With DFT (r2SCAN), we obtain for Pd3Rh2Y (Cmmm) a modulus of rigidity of 69.5 GPa, an E-modulus of 184 GPa, a Poisson's ratio of 0.32, a crystal density of 9.88 g/cm3, a bulk modulus of 170 GPa and an A^U of 0.17.
With DFT (r2SCAN), we obtain for AuPdSr2 (P21/m) a modulus of rigidity of 20.8 GPa, an E-modulus of 53.6 GPa, a Poisson's ratio of 0.29, a crystal density of 7.00 g/cm3, a bulk modulus of 42.8 GPa and an A^U of 0.26.
With r²SCAN+U, we obtain for Ni4Cu3BiO12 (Im-3) a modulus of rigidity of 90.9 GPa, an E-modulus of 237 GPa, a Poisson's ratio of 0.30, a crystal density of 7.25 g/cm3, a bulk modulus of 201 GPa and an A^U of 0.00.
With DFT (r2SCAN), we obtain for GaAuLa (Imm2) a modulus of rigidity of 37.1 GPa, an E-modulus of 96.2 GPa, a Poisson's ratio of 0.30, a crystal density of 9.67 g/cm3, a bulk modulus of 76.9 GPa and an A^U of 0.35.